Q: What does r2SCAN+D3(BJ) give for a neutral Al-on-Se antisite in AlSeO4F (P-1) (28-atom cell)?
A: The net spin magnetization integrated over the cell is 3 μ_B and the maximum atom-resolved spin moment is 0.655 μ_B.

Q: What does r²SCAN give for a neutral La monovacancy in tetragonal Ni2LaO4 (I4_1/a, tetragonal) (28-atom host supercell)?
A: The net spin magnetization integrated over the cell is 7 μ_B and the maximum atom-resolved spin moment is 0.709 μ_B.

Task: estimate the HSE result for a Co dopant on a Mn site in tetragonal Pd5MnS (P4/mmm, tetragonal) (1 in every 4 substituted).
Answer: net spin magnetization integrated over the cell 18.05 μ_B and maximum atom-resolved spin moment 4.433 μ_B

Q: What does r2SCAN+rVV10 give for a neutral H interstitial in rhombohedral Cr2MnGeS6 (R3, rhombohedral) (30-atom host supercell)?
A: The net spin magnetization integrated over the cell is 32 μ_B and the maximum atom-resolved spin moment is 4.301 μ_B.

Q: What does r2SCAN+D3(BJ) give for a neutral S monovacancy in a sheet of TiHf2S6 (36-atom host supercell)?
A: The net spin magnetization integrated over the cell is 2 μ_B and the maximum atom-resolved spin moment is 0.634 μ_B.

Task: estimate the r²SCAN result for Y substituting for Ti in geikielite (MgTiO3) (R-3) (1 in 8).
Answer: net spin magnetization integrated over the cell 1 μ_B and maximum atom-resolved spin moment 0.125 μ_B

Q: What does r2SCAN+rVV10 give for an Ir dopant on a Rh site (site 1 of 5) in tetragonal Ni3CoRh12 (P4/mmm, tetragonal) (8.33% Ir substitution) (remark: doubtful)?
A: The net spin magnetization integrated over the cell is 10.3 μ_B.

Q: What does GGA-PBEsol give for a neutral As monovacancy (site 3 of 7) in rhombohedral Al2Ga4InAs7 (R3m, rhombohedral) (42-atom host supercell) (remark: doubtful)?
A: The net spin magnetization integrated over the cell is 0.375 μ_B and the maximum atom-resolved spin moment is 0.036 μ_B.

Q: What does mBEEF give for a neutral Al monovacancy (site 1 of 2) in monoclinic AlGa2P3 (Pm, monoclinic) (24-atom host supercell) (remark: doubtful: the moment doesn't fit the electron count, so bands are partly filled on this k-mesh)?
A: The net spin magnetization integrated over the cell is 1.486 μ_B and the maximum atom-resolved spin moment is 0.203 μ_B.

Task: estimate the vdW-DF2 result for a Ni dopant on an Ag site in orthorhombic Cu2AgPS4 (Pmn2_1, orthorhombic) (1 in every 4 substituted).
Answer: net spin magnetization integrated over the cell 0.999 μ_B and maximum atom-resolved spin moment 0.677 μ_B

Task: estimate the r²SCAN result for a Ga dopant on a Sn site in tetragonal SnMnFe2N (P4/mmm, tetragonal) (12.5% Ga substitution).
Answer: net spin magnetization integrated over the cell 64.59 μ_B and maximum atom-resolved spin moment 3.244 μ_B

Task: estimate the GGA-PBEsol result for a Lu dopant on a Ta site in M-type gadolinium orthotantalate (C2/c, monoclinic) (1 in every 4 substituted).
Answer: net spin magnetization integrated over the cell 26 μ_B and maximum atom-resolved spin moment 6.836 μ_B

Q: What does r²SCAN give for a neutral I monovacancy in β-silver mercuric iodide (35-atom host supercell)?
A: The net spin magnetization integrated over the cell is 1 μ_B and the maximum atom-resolved spin moment is 0.257 μ_B.

Q: What does r2SCAN+D3(BJ) give for a Ti dopant on an Al site (next to 1 Cl) in monoclinic Al2Te2ClI (Cm, monoclinic) (1 in every 12 substituted)?
A: The net spin magnetization integrated over the cell is 1 μ_B and the maximum atom-resolved spin moment is 0.836 μ_B.

Task: estimate the r2SCAN+D3(BJ)-ATM result for a neutral N monovacancy in cubic Zn4P6N12Se (I-43m, cubic) (46-atom host supercell).
Answer: net spin magnetization integrated over the cell 1 μ_B and maximum atom-resolved spin moment 0.119 μ_B

Q: What does GGA-PBEsol give for a neutral O monovacancy in tetragonal BaLiOH (P4/nmm, tetragonal) (32-atom host supercell) (remark: doubtful)?
A: The net spin magnetization integrated over the cell is 0.148 μ_B and the maximum atom-resolved spin moment is 0.007 μ_B.